crystal; symmetry; system; theory; average of the 12 shortest interatomic distances from the doping site [Å]; volumetric strain based on volume per atom [%]
Mg2 Pd1 Zn5; I4/mmm; Mn(Mg) center, 1 in every 8 substituted; DFT-r2SCAN; 2.728; -0.945